Simulation summary

DFT (PBEsol) gives bismuth diffusion along the Σ5 (310)[001] symmetric tilt grain boundary in fcc rhodium (remark: the same calculation in r2SCAN missed its lab check) an energy of the segregated solute minus that at its most stable site in bulk Rh of -1.27 eV.